Calculations on tricarbonyl(trimethylenemethane)ruthenium adsorbed on a full inhibitor layer of bis(dimethylamino)dimethylsilane (bound by SiMe2(NMe2)2 + H* → SiC4H12N* + C2H7N; 1.7 per nm²), less one molecule per cell, on amorphous HfO2 with 6.7 OH per nm² (1.19 nm² cell, gas at 10 Pa) with transition-state theory on ωB97M-V//r2SCAN+rVV10 (remark: not checked against measurements; one patch of a glass that a learned potential made; with estimated vibrations) yield a log10 θ_eq of the intact molecule at 250 °C, neglecting reactions of -3.8.

Calculations on the gas-phase reaction SO2Cl2⁻ → SO2Cl + Cl⁻ with ωB97M-V//ωB97X-D3(BJ) (remark: not checked against measurements) yield a 0 K dissociation energy of 1.72 eV.

Calculations on PH3 on bare CoSi2(111) terminated by a Si-Co-Si trilayer (intact molecule, surface coverage 0.91 nm^-2) with vdW-DF2 yield a shortest bond length between an P atom of the adsorbate and an Co atom of the surface of 2.23 angstrom.

Calculations on an isolated pair of neutral Ti and Nb atoms (lowest electronic state found, head-on collision, by centre-of-mass energy) with scalar-relativistic Hartree-Fock (remark: not checked against measurements) yield a r_min at 3 eV of 1.956 angstrom, a r_min at 10 eV of 1.554 angstrom, a r_min at 30 eV of 1.301 angstrom, a r_min at 100 eV of 1.033 angstrom, a r_min at 300 eV of 0.807 angstrom and a r_min at 1000 eV of 0.578 angstrom.

With PBEsol ΔSCF on r2SCAN+rVV10 geometries, we obtain for an N atom (in C4H14N3Sn; bonded to 2 C and Sn; one of 2 alike) of the adsorbed product of the step O-Sn(NMe2)3* + NH3 → O-Sn(NH2)(NMe2)2* + HNMe2 (earlier: Sn(NMe2)4 binds at O-H and loses NMe2 as HNMe2) on α-cristobalite SiO2(101) surface with 4.9 single silanol groups per nm² (adsorbate coverage of 0.61 per nm²) (remark: not checked against measurements; the product may have lower forms) a shift in N 1s binding energy from that of N bonded to 2 C and Sn in tetrakis(dimethylamido)tin(IV) vapour of 0.73 eV.

With PBE0-D3(BJ) on r2SCAN+rVV10 geometries, we obtain for the reaction Si-N + H2 → Si-H + H-N of one molecule with one Si-N bond in H-containing amorphous SiBCN (8 at.% H, simulated as Si28B24N54C8H10) (for a single typical 1.75 Å bond, target Si 4-fold coordinated by N, leaving N attached to 1 B and 2 Si at 109° and 129° to the bond) (remark: the glass is a bond-switching model; this glass's gap and easiest reactions may be those of defects) a calculated zone-center band gap of the bare supercell before adding the molecule of 4.30 eV and a calculated E_g(Γ) of the cell in the reactant complex of 4.32 eV.

With r²SCAN, we obtain for Pt migration by the interstitial mechanism in InGaZnO4 [P2/m] (with its cations ordered, path: the lowest for long-range travel along one line, charge +2) (remark: not checked against measurements) a migration barrier E_m of 2.20 eV.

With PBEsol, we obtain for ScCd7 [Cmcm] (r2SCAN-relaxed structure, a < c < b) an a-axis ρ₀λ figure of merit in the constant-mean-free-path approximation of 17.6 ×10⁻¹⁶ Ω m², a b-axis ρ₀λ figure of merit in the constant-mean-free-path approximation of 16.2 ×10⁻¹⁶ Ω m², a product of bulk resistivity and electron mean free path for current along c, with constant mean free path of 17.0 ×10⁻¹⁶ Ω m² and a ρλ (constant λ, from direction-averaged σ) of 16.9 ×10⁻¹⁶ Ω m².

With LC-ωPBE-D3(BJ)/SMD//B3LYP-D4 with no outer waters, we obtain for the aqueous conversion of [Au(CH2N5)(H2O)] (linear, singlet, ligand bound by 1 ring N) to [Au(CH3N5)(OH)] (linear, singlet, ligand bound by 1 ring N, protonated at ring N) (balanced by liquid water; ligand, in any protonation state: 5-aminotetrazolate) (remark: not checked against measurements) a standard-state Gibbs free energy change (25 °C) of -2.5 kJ mol⁻¹.

With RPBE//rev-vdW-DF2, we obtain for the decomposition of surface-bound Zn(C2H5)F to surface-bound Zn(C2H5) and fluorine adatom on Ir(111) (remark: no saddle was found on the path; the top lies below the separated reactants or products) an E_a along the proposed path (from the adsorbed reactant) of -0.01 eV and an E_a,app along the proposed path (gas-phase reactant as reference) of -0.41 eV.

Calculations on a Ni-for-Al substitution in titanium trialuminide [I4/mmm] (energetically preferred site among the inequivalent ones) with r²SCAN (remark: not checked against measurements) yield a solution energy of Ni relative to bulk Ni and bulk Al of 0.59 eV.

With PBE0-D3(BJ), we obtain for gaseous [BMeCl2]2 an electric dipole moment of 0.67 D, an E_HOMO of -8.94 eV, a calculated HOMO-LUMO energy gap of 7.56 eV, a zero-point correction of 227.3 kJ mol⁻¹, a molar entropy under standard conditions of pressure, 298 K of 478 J/(mol K) and a harmonic wavenumber of the most intense infrared absorption of 1036 cm⁻¹.